First-principles data

Within transition-state theory on rev-vdW-DF2//r2SCAN+rVV10, the reaction Cu(dmap)2 → Cu(dmap)* + dmap* (Cu(dmap)2 = bis(1-dimethylamino-2-propoxo)copper) on bare Cu(111) (1.48 nm² cell, gas at 10 Pa) (remark: this method missed its lab check on sticking probabilities; a higher saddle may lie on the way; a lower, reacted state exists; the product can fall back, so it assumes a further step that takes 1 s) is found to have a log10(net TOF / s⁻¹) at 150 °C, without competing reactions of 3.3, a log10(net TOF / s⁻¹) at 250 °C, without competing reactions of 2.6, a log10(net TOF / s⁻¹) at 350 °C, without competing reactions of 2.1 and a log10(net TOF / s⁻¹) at 450 °C, without competing reactions of 1.6.

The reaction OMe* + MoCl5 → Cl* + MoCl4(OMe) on (101) surface of α-cristobalite SiO2 at a coverage of 4.9 OCH3 nm⁻² (A = 1.63 nm², P = 10 Pa) was studied in transition-state theory on HSE06-D3(BJ)//r2SCAN+rVV10 (remark: not checked against measurements; with estimated vibrations), where its 250 °C desorption rate constant of the gaseous product, as log10(k/s⁻¹) equals 12.7.

Within transition-state theory on r2SCAN+rVV10, the reaction Hf(NMe2)4 → HfC8H24N4(H)* (in which the surface's O-H bond parts, with what it took from the surface in brackets; Hf(NMe2)4 = tetrakis(dimethylamido)hafnium) at a full inhibitor layer of p-toluidine (bound by toluidine + OH* → C7H8N* + H2O; 4.2 per nm²) on amorphous HfO2 with 6.7 OH per 100 Å² of surface (A = 1.19 nm², P = 10 Pa) (remark: not checked against measurements; a higher saddle may lie on the way; a product has no bond to the surface, and might desorb; one patch of a glass that a learned potential made; other bonds change too; the product can fall back, so it assumes a further step that takes 1 s; with estimated vibrations) is found to have a log10(net TOF / s⁻¹) at 150 °C, without competing reactions of -35.6, a log10(net TOF / s⁻¹) at 250 °C, without competing reactions of -29.9 and a log10(net TOF / s⁻¹) at 350 °C, without competing reactions of -27.3.

Dimethylbis(methylcyclopentadienyl)hafnium adsorbed on a full inhibitor layer of aniline (bound by aniline → C6H6N* + ½ H2; 2.7 per nm²), less one molecule per cell, on bare W(110) (1.48 nm² cell) was studied in optB88-vdW//r2SCAN+rVV10 (remark: not checked against measurements), where its molecular E_ads, negative for exothermic adsorption equals -1.27 eV.

The reaction O-H* + hexyne → O-(hexyne·H)* (with one of the surface's O pulled off it and onto the C; hexyne = 3-hexyne) on Cu2O(100) with 5.6 bridging OH/nm² (model of native copper oxide) (1.43 nm² surface unit cell) was studied in rev-vdW-DF2//r2SCAN+rVV10 (remark: r2SCAN+rVV10 missed its lab check on barriers; a lower path may exist), where its barrier height measured from the adsorbed state equals 1.33 eV and its E_TS relative to the separated reactants equals 0.69 eV.

The reaction Ru(acac)3 → Ru(acac)2* + acac* (Ru(acac)3 = tris(acetylacetonato)ruthenium) at a full inhibitor layer of (dimethylamino)trimethylsilane (bound by SiMe3(NMe2) → SiC5H14N* + ½ H2; 1.9 per nm²), less one molecule per cell, on clean ruthenium (0001) surface (A = 1.57 nm², P = 10 Pa) was studied in transition-state theory on optB88-vdW//r2SCAN+rVV10 (remark: not checked against measurements; the product can fall back, so it assumes a further step that takes 1 s; with estimated vibrations), where its log10(net TOF / s⁻¹) at 150 °C, without competing reactions equals 3.6, its log10(net TOF / s⁻¹) at 250 °C, without competing reactions equals 1.6 and its log10(net TOF / s⁻¹) at 350 °C, without competing reactions equals -0.5.

Within transition-state theory on r2SCAN+rVV10, the reaction [C5H4N]* + Mo(cht)(CO)3 → [C5H4N]Mo(cht)(CO)2* + CO (Mo(cht)(CO)3 = tricarbonyl(cycloheptatriene)molybdenum) at a full inhibitor layer of pyridine (bound by pyridine → C5H4N* + ½ H2; 4.5 per nm²), less one molecule per cell, on bare TiN(100) (1.78 nm² cell, gas at 10 Pa) (remark: not checked against measurements; a spectator ligand has slipped on or left its metal; its electronic state is in doubt; with estimated vibrations) is found to have a log10(net TOF / s⁻¹) at 150 °C, without competing reactions of -28.7, a log10(net TOF / s⁻¹) at 250 °C, without competing reactions of -23.8 and a log10(net TOF / s⁻¹) at 350 °C, without competing reactions of -20.5.

The reaction N-H* + HfCp(NMe2)3 → N-Hf(C5H5)(NMe2)2* + HNMe2 (HfCp(NMe2)3 = (cyclopentadienyl)tris(dimethylamido)hafnium) on β-Si3N4(0001) with 6.0 Si-H and 6.0 NH per nm² (1.50 nm² cell, gas at 10 Pa) was studied in transition-state theory on HSE06-D3(BJ)//r2SCAN+rVV10 (remark: r2SCAN+rVV10 missed its lab check on sticking probabilities), where its activation energy for reaction out of the adsorbed state from the Arrhenius equation at 250 °C equals 1.57 eV, its log k (base 10, k in s⁻¹) for the surface reaction from the adsorbed state at 250 °C equals -5.8, its decadic logarithm of the reverse reaction rate constant, k in s⁻¹, at 250 °C equals 9.2 and its log10 of the reaction probability per surface collision at 250 °C equals -16.7.